Computed values

G₀W₀@r²SCAN + r²SCAN relaxation energies run on rutile magnesium fluoride, substitutional S impurity at the F site (S(F)) (remark: an unsure finite-size correction; the carriers may be the host's own; a charge may not be stable; the host's gap may be too narrow; not converged with the cell's size; not checked against measurements) finished: transition level above valence band (+4/+3) = 1.87 eV
r²SCAN on HSE06 geometries run on alpha-quartz silica, complex of a F interstitial and a H interstitial (F(i)–H(i)), charge +1, spin 1/2, about C1 symmetry, nucleus: Si with 4 O at 1.60 to 1.81 Å and 1 F at 1.63 Å, 1.81 Å from the atom with the most spin (remark: HSE06, which gave the structure, may spread the hole too far) finished: net spin on the atom (in its Voronoi cell) = -0.009 electrons
rev-vdW-DF2//r²SCAN+rVV10 run on H/Si(001)-(2×1), H-covered everywhere but the reaction site, reaction GaCl3(g) → GaCl2* + Cl* (dissociative adsorption) at neighbouring atoms of two dimers in one row (bare Si and bare Si), 2.36 nm² supercell (remark: not checked against measurements) finished: reaction energy (from the separated reactants to the product) = -2.99 eV
r²SCAN+rVV10 run on (10-14) MgCl2 surface, reaction Mg* + 2 Cl* + 2 Hhfac(g) → Mg vacancy + Mg(hfac)2(g) + 2 HCl(g) at a top Mg atom (originally bonded to 5 Cl), 1.56 nm² supercell (remark: this method missed its lab check on which materials etch) finished: overall reaction energy per atom removed = 1.91 eV
transition-state theory on ωB97M-V//r²SCAN+rVV10 run on amorphous Al2O3 with 7.2 OH per nm², reaction benzaldehyde → benzaldehyde* (bound by its C and its O), 1.11 nm² cell, gas at 10 Pa (remark: r2SCAN+rVV10 missed its lab check on sticking probabilities; one patch of a glass that a learned potential made; the slab has a lower form; with estimated vibrations) finished: log10 of the rate constant of the reaction from the adsorbed state in s⁻¹ (250 °C) = 1.0
PBE0-D3(BJ)//ωB97X-D3(BJ) run on gas-phase dissociative electron attachment e⁻ + Mo(iPrCp)H2 → Mo(iPrCp)H⁻ + H (remark: not checked against measurements; a ground state's spin is unsure) finished: thermochemical threshold energy at 0 K = 1.90 eV
r²SCAN+rVV10 run on initially bare amorphous InGaZnO4, after adsorbing 12.0 HBr per nm², 1.16 nm² cell (remark: a rebuilt layer, which a real surface needn't reach; from a provisional projection; one patch of a glass that a learned potential made) finished: mean ICOHP of the intact back bonds to O before the modification (lifted surface In bonded to 3 Br of the added atoms) = -2.35 eV, mean ICOHP of the intact back bonds to O after the modification (lifted surface In bonded to 3 Br of the added atoms) = -2.62 eV
CCSD(T)//ωB97X-D3(BJ) run on the gas-phase dissociative ionization e⁻ + GaH2I → GaHI⁺ + H + 2 e⁻ (remark: not checked against measurements) finished: thermochemical threshold energy at 0 K = 10.43 eV